Simulation summary

crystal; space group; system; theory; remark; surface formation energy [J/m^2]
Bi3 Ga1 Pb1 Zn1 (001) surface; Imm2, orthorhombic; -; r2SCAN+rVV10; -; 0.44
Ga1 Nb1 Ti1 (0001) surface; P63/mmc, hexagonal; -; r²SCAN; -; 2.30
Zn2Sn2As3P; C2; (100) surface; r²SCAN; may be polar; 0.95
ordered MgSe0.5S0.5 (201) surface; P-4m2, tetragonal; -; r²SCAN; -; 0.76
N2 O11 Zr7 (2-11) surface; P1, triclinic; -; r²SCAN; -; 1.20
SiAs4Se8; F-43m; (100) surface; r2SCAN+rVV10; -; 0.26
As1 Cd1 Ge1 P1 Sn1 (110) surface; P1, triclinic; -; r2SCAN+rVV10; may be polar; 0.84
Mo4 Nb2 W3 (102) surface; I4/mmm, tetragonal; -; r²SCAN; -; 3.63
Ti2 Zr1 (11-20) surface; P6/mmm, hexagonal; -; LDA; -; 2.08
InGaTe3; Cc; (010) surface; r²SCAN; -; 0.29
Cu7 Hg1 In8 Te16 (101) surface; I-4, tetragonal; -; r²SCAN; -; 0.26
In4 K3 Pt4 (100) surface; I-43m, cubic; -; r²SCAN; -; 0.61
Hf2 N4 Zr3 (301) surface; C2/m, monoclinic; -; r²SCAN; -; 1.68
brownmillerite Ba2In2O5 (110) surface; -; -; r2SCAN+rVV10; may be polar; 1.45
La20Ag3CuS32; I-4; (110) surface; r²SCAN; -; 0.57
TaWB; Cmcm; (150) surface; r²SCAN; -; 3.59
Ba2 Cu1 Ir1 O6 (112) surface; I4/m, tetragonal; -; r²SCAN; -; 0.89
C3 Nb2 Ti2 (201) surface; C2/m, monoclinic; -; r²SCAN; -; 2.66
ScNiRu; Imma; (100) surface, no spin; r²SCAN; -; 2.28
Cu12VAs3S16; R3c; (10-14) surface; r²SCAN; may be polar; 0.47
N2 Ti4 Zn1 (10-17) surface; R-3m, rhombohedral; -; r²SCAN; -; 1.74
Ag3 Ba1 Cd2 (21-31) surface; P6/mmm, hexagonal; -; r²SCAN; -; 0.70
tetragonal BaTiO3 (110) surface; -; -; r²SCAN; -; 1.15
Al3 Ta1 Ti4 (411) surface; I4/mcm, tetragonal; -; r²SCAN; -; 2.04